DFT results

- cubic In<sub>2</sub>O<sub>3</sub> (Ia-3) doped with 1.9×10²¹ cm⁻³ Lu (6.25% of the In sites), periodically repeated neutral dopants, site with 6 O neighbors and point symmetry 2, r2SCAN lattice constants of the pristine host, no SOC: TASK on r2SCAN geometries (remark: not checked against measurements; another form is close in energy, and other methods may prefer it) number of free carriers per dopant atom in the host bands 0.00
- 3-layer stack of BN in Ab Ba Ab stacking, stacking listed bottom to top, anions in uppercase: optB86b-vdW (remark: not checked against measurements) mean electrostatic potential at the atomic positions in layer 2 referenced to that in layer 1 (bottom layer counted first) 22.5 mV, mean electrostatic potential at the atomic positions in layer 3 referenced to that in layer 2 (bottom layer counted first) -22.5 mV
- O vacancy in a-InGaZnO<sub>4</sub> (quench rate 3 K/ps), S1 (168-atom structural model): r2SCAN + transition-state theory (remark: a learned potential made the glass; not checked against measurements) activation energy for defect diffusion (charge +2, 100–400 °C) 1.53 eV, log10 D<sub>0</sub> (cm²/s), q = +2, 100–400 °C -0.3
- β-Si<sub>3</sub>N<sub>4</sub>, (O<sub>N</sub> + Si<sub>N</sub>) complex, charge -2, C1 symmetry, local vibrational mode: the only one, in a phonon gap: PBEsol at r2SCAN's lattice (remark: its lab check passed, but had no case like this; may lie within the host's longitudinal optical band) vibrational frequency in the harmonic approximation 731 cm^-1
- polar orthorhombic (Pca21) HfO2 with Be on 6.25% of the cation sites and compensating vacancies on 3.12% of the O sites, stress-free, one quasi-random Hf30Be2O62 cell, single domain, axis 1 the long one and 3 along the polarization as counted from fluorite: DFT (LDA) (remark: not checked against measurements) e<sub>33</sub> -1.19 C m⁻², e<sub>31</sub> -0.97 C m⁻², e<sub>32</sub> -1.11 C m⁻², e<sub>15</sub> 0.05 C m⁻², e<sub>24</sub> 0.81 C m⁻²
- low quartz (SiO<sub>2</sub>), (N<sub>O</sub> + P<sub>Si</sub>) complex, charge -1, spin 1/2, about C1 symmetry, nucleus: O with 1 Si at 1.60 Å and 1 P at 1.79 Å, 1.79 Å from the atom with the most spin: hybrid DFT (HSE06) (remark: this charge is never the stable one) isotropic hyperfine parameter a for ¹⁷O -118 MHz, anisotropic ¹⁷O hyperfine coupling constant b (A∥ = a + 2b) -32.3 MHz, ¹⁷O C<sub>Q</sub> -5.33 MHz, asymmetry parameter η 0.69, Voronoi spin population of the atom 0.196 electrons, PAW-sphere s spin population of the atom 0.014 electrons
- Al<sub>3</sub>Sc (space group Pm-3m), randomly located oxygen interstitial defects (O_i), 2.9 defects per 100 lattice sites: DFT (PBEsol) density of states at the Fermi level 0.34 states/(eV atom)
- vapor-phase ligand metathesis of Nb(CH<sub>3</sub>)<sub>3</sub>Cl<sub>2</sub> with Al(CH<sub>3</sub>)<sub>3</sub> giving Nb(CH<sub>3</sub>)<sub>4</sub>Cl and Al(CH<sub>3</sub>)<sub>2</sub>Cl: r2SCAN-D4//ωB97X-D3(BJ) (remark: not checked against measurements) ΔH<sub>rxn</sub> at 298 K 19.4 kJ mol⁻¹
- bare alpha-Al<sub>2</sub>O<sub>3</sub> (0001), surface O atom (bonded to 5 Al; 2.2 Å below the adsorbate-free surface's top heavy atom; one of 2 alike) beside reacted SiF2 (split into Si (on O) and 2 × F (on Al)), coverage = 0.73/nm2: r2SCAN on r2SCAN+rVV10 geometries (remark: other products may be lower) ground-state q<sub>Bader</sub>(O) -1.70 e, net Bader charge of the core-ionized oxygen atom, core-hole charge included -0.99 e, peak-to-peak variation of the initial-state oxygen 1s shift among like atoms 0.20 eV
- Zr5Rh2In4 (space group Pbam), r2SCAN structure, axes c < a < b: r2SCAN + SOC average Fermi velocity 4.62 ×10⁵ m/s
- α-GeTe, Bi<sub>Ge</sub> center: r2SCAN+rVV10 with HSE06 band edges + a hydrogenic model with r2SCAN's band mass (remark: spin-orbit coupling matters here, and is left out; this method missed its lab check) (+/0) donor level above the valence band 0.72 eV, (+/0) donor level below the conduction band 0.00 eV
- aqueous Ga(OH)<sub>2</sub>(H<sub>2</sub>O)-OGa(OH)<sub>2</sub>(H<sub>2</sub>O) + HCl reaction (Ga–O cleavage, Ga<sub>2</sub>O<sub>3</sub> cluster model), extra explicit H2O: 3, etchant: 1 mol/L, preassociated, pathway: metal binds incoming ligand first: r2SCAN-D4/SMD//B3LYP-D4 (remark: this method missed its lab check; the change with temperature is unreliable; the metal has fewer neighbors than in many solids, so may react far more easily than its film; the metal may hold too few waters; ωB97M-V's barriers on metals are below measured ones; forms with a further bridge, which can be much lower, were left out) log₁₀(k<sub>TST</sub>/s⁻¹) per bond (80 °C, [preassociated etchant] = 1 M) 8.6
- reaction MoO2Cl2* + SiCl3* → MoO2Cl* + SiCl4* on Si-terminated hexagonal MoSi2(10-11): r2SCAN+rVV10//rev-vdW-DF2 (remark: this method puts whole depositions too far uphill) reaction energy relative to isolated adsorbed species, without coadsorbate interactions 0.34 eV
- wurtzite-structure ZnO with 8.33% of its cation sites occupied by Sr, cell and ions relaxed to zero stress, single Zn<sub>44</sub>Sr<sub>4</sub>O<sub>48</sub> SQS cell: DFT (r2SCAN) (remark: not checked against measurements) electromechanical coupling factor kt² 9.2 %
- a free-standing (101) film of 8 cation layers cut from polar orthorhombic (Pca21) Hf0.5Zr0.5O2, polar axis c, Hf and Zr in alternate planes, with 2 × (F⁻ added on the positive face and O replaced by F on the negative face) per 37 Å² cell: LDA on r2SCAN+rVV10 geometries (remark: not checked against measurements) relative energy of the parent bulk polymorph, referenced to bulk monoclinic P21/c 43.3 meV per cation
- gaseous SiO, name: silicon monoxide: ωB97M-V//ωB97X-D3(BJ) oxygen 2p content of the orbital vacated by vertical electron removal 50 %, silicon 3s content of the orbital vacated by vertical electron removal 29 %, silicon 3p content of the orbital vacated by vertical electron removal 16 %, rms radius of the hole orbital for vertical ionization 1.5 Å